Computed values

[MACE-MPA-0 (machine-learned potential)] rhombohedral LaNd3Zr4O14 [No. 166]: atomic volume = 14 Å³/atom
[PET-MAD-S 1.6 (machine-learned potential)] rhombohedral SnGeSSe [No. 160] (remark: doubtful: it relaxed to a cell whose proportions differ from the given one's by over 8%): atomic volume = 25 Å³/atom
[rigid-ion Morse (force field)] tetragonal BaSrZr2O6 [No. 121]: atomic volume = 15 Å³/atom
[PET-MAD-S 1.6+D3(BJ) (machine-learned potential)] cubic ordered Na0.75Li0.25Cl [No. 221]: atomic volume = 20 Å³/atom